Calculated properties

Calculations on a regular Si-Si bond with added 2 F near the interface of SiO2 on Si(001) (model 2) (at a depth of 1.9 Å in the Si from interface 1) with HSE06 (remark: one site in one model; shallow levels aren't counted) yield a thermodynamically stable charge state across the entire band gap of Si of 0.00 e.
With harmonic transition-state theory on optB88-vdW//rev-vdW-DF2, we obtain for CH3C(CH)(O)O(ads) → CH3C(O)O(ads) + CH(ads) on Ru(10-11) (remark: the same calculation in rev-vdW-DF2 missed its lab check on barriers) a lg(k_fwd/s⁻¹) at 200 °C of 10.7, a lg(k_fwd/s⁻¹) at 300 °C of 11.2, a lg(k_fwd/s⁻¹) at 400 °C of 11.5 and a log10 of the reverse rate constant in s⁻¹ at 300 °C, per site at unit coverages of -3.6.